1. CaCu5-type Cu<sub>5</sub>Sr: DFT-r2SCAN permittivity at 633 nm (ε1) -7.8, permittivity at 633 nm (ε2) 9.6
2. FeV<sub>7</sub> in I4/mmm: DFT-r2SCAN resistivity times mean free path along worst axis 15.8 ×10⁻¹⁶ Ω m²
3. Pt2IrS6 in C2/m: r²SCAN+rVV10 permittivity at 633 nm (ε1) 12, permittivity at 633 nm (ε2) 8.5
4. AlGa<sub>3</sub>Ca<sub>2</sub> in Fmmm: DFT-r2SCAN formation energy -0.51 eV per atom
5. CrSrNaF<sub>6</sub> in P2<sub>1</sub>/c: r²SCAN+U electron mass (at 16° from a) 4.3 m_e, electron mass (at 16° from the normal to the ab plane) 13 m_e, electron mass (along b) 27 m_e
6. ReCsO<sub>2</sub>Cl<sub>4</sub> in P2<sub>1</sub>/c: DFT-r2SCAN formation energy -1.46 eV per atom
7. NpAg<sub>2</sub>K<sub>2</sub>Se<sub>4</sub> in C2/m: r²SCAN+rVV10 nearest neighbours (Ag–Se) 2.62 Å, nearest neighbours (Np–Se) 2.84 Å, nearest neighbours (K–Se) 3.33 Å
8. AuY<sub>4</sub>TeS<sub>2</sub> in P2/m: DFT-r2SCAN bulk modulus 78 GPa